DFT results

PET-OMAD-S (machine-learned potential) run on pyrochlore La2Sn2O7, -3% uniaxial strain along [001], other dimensions held finished: strain energy = 14.24 meV atom⁻¹, applied uniaxial stress (σ > 0 for tension) = -10.94 GPa
MACE-MPA-0 (machine-learned potential) run on InSn3 (I-42d, no. 122) finished: volume per atom = 28 Å^3/atom